| Formula | Symmetry | System | Method | Result |
|---|---|---|---|---|
| iron platinum (FePt) | #12 | (100) face, 8.6 Å slab | MEAM (force field) | surface energy 2.3 J/m² |
| Zn2PdHf | #216 | - | SevenNet-0 (machine-learned potential) | formation energy -0.4 eV per atom |